Computed values

Crystal	Case	Method	Remark	Activation barrier for moving 10 Å from the ground-state site [eV]
added Mo atom in a-MgAl$_{2}$O$_{4}$	charge: 0, configurational average over supercells	r²SCAN	not checked against measurements; a learned potential made the glass; charge or spin leaves the guest in some cells; an electronic state is unsure; a lower path may be missing	3.41
an extra Sr atom in phosphosilicate glass with one P to eight Si	charge +2, mean over cells	DD-PBE0 on r2SCAN geometries	not checked against measurements; the glass is a bond-switching model	1.99
added In atom in a-WO$_{3}$	charge: +3, configurational average over supercells	r²SCAN	not checked against measurements; a learned potential made the glass; may be too low, as a lower state was found	2.56
one excess Sc atom in methyl-terminated silicate glass (SiCOH) having 2 methyl groups per 3 Si atoms	charge: +1, configurational average over supercells	DD-PBE0 on r2SCAN geometries	not checked against measurements; the glass is a bond-switching model; charge or spin leaves the guest in some cells; an electronic state is unsure; a saddle is unconfirmed; a lower path may be missing	4.42
an extra Zr atom in amorphous InGaZnO4	charge +4, mean over cells	r2SCAN+rVV10 on r2SCAN geometries	not checked against measurements; a learned potential made the glass; a lower path may be missing	4.04
added iridium atom in amorphous SiOₓ at x = 1.75	charge: 0, configurational average over supercells	r²SCAN	not checked against measurements; the glass is a bond-switching model	3.21
an extra Ir atom in amorphous La2Si2O7	charge +1, mean over cells	r²SCAN	not checked against measurements; a learned potential made the glass; a lower path may be missing	2.82
added Au atom in a-HfSiO$_{4}$	charge: +1, configurational average over supercells	r²SCAN	not checked against measurements; a learned potential made the glass; a lower path may be missing	1.40
single Y interstitial in a-C:H with 36% H content	charge: +1, configurational average over supercells	HSE06 on r2SCAN geometries	not checked against measurements; the glass is a bond-switching model; may be too low, as a lower state was found; a lower path may be missing	2.82
extra Co atom in ordinary-density amorphous SiO$_{2}$ built by bond switching	charge: 0, configurational average over supercells	HSE06 on r2SCAN geometries	not checked against measurements; the glass is a bond-switching model; an electronic state is unsure	1.11
added W atom in a-Ga$_{2}$O$_{3}$	charge: +5, configurational average over supercells	r²SCAN	not checked against measurements; a learned potential made the glass; charge or spin leaves the guest in some cells; a saddle is unconfirmed; a lower path may be missing	7.53
an extra Mo atom in amorphous TeO2	charge +3, mean over cells	HSE06 on r2SCAN geometries	not checked against measurements; a learned potential made the glass; a lower path may be missing; a saddle is unconfirmed	4.29
added W atom in a-Zr$_{2}$Al$_{2}$O$_{7}$	charge: +5, configurational average over supercells	r²SCAN	not checked against measurements; a learned potential made the glass; a saddle is unconfirmed; a lower path may be missing	8.01
extra Ag atom in amorphous fluorosilicate glass (SiOF) with 7% F	charge: +1, configurational average over supercells	DD-PBE0 on r2SCAN geometries	not checked against measurements; the glass is a bond-switching model	0.53
extra La atom in organosilicate glass (SiCOH) with one methyl group to each Si	charge: +1, configurational average over supercells	r²SCAN	not checked against measurements; the glass is a bond-switching model; a saddle is unconfirmed; a lower path may be missing; charge or spin leaves the guest in some cells	3.34
an extra Mg atom in amorphous CaMgSi2O6	charge +2, mean over cells	PBEsol on r2SCAN geometries	not checked against measurements; a learned potential made the glass; a lower path may be missing	2.09
extra Co atom in borophosphosilicate glass with 3 B and 2 P per 14 Si	charge: 0, configurational average over supercells	PBEsol on r2SCAN geometries	not checked against measurements; the glass is a bond-switching model	1.96
interstitial Mo atom in Si-rich hydrogenated amorphous silicon nitride (a-SiN:H) containing 13 at.% H	charge: 0, configurational average over supercells	HSE06 on r2SCAN geometries	not checked against measurements; the glass is a bond-switching model; a lower path may be missing	3.57
an extra Sc atom in hydrogenated amorphous silicon nitride (SiN:H) with 20% H	charge +1, mean over cells	HSE06 on r2SCAN geometries	not checked against measurements; the glass is a bond-switching model; a lower path may be missing; the guest binds to a flaw of the glass in some cells	3.70
added Mo atom in a-SrTiO$_{3}$	charge: 0, configurational average over supercells	PBEsol on r2SCAN geometries	not checked against measurements; a learned potential made the glass; a saddle is unconfirmed	3.83
added Rh atom in a-HfAl$_{2}$O$_{5}$	charge: +1, configurational average over supercells	r2SCAN+rVV10 on r2SCAN geometries	not checked against measurements; a learned potential made the glass; may be too low, as a lower state was found; a lower path may be missing	2.67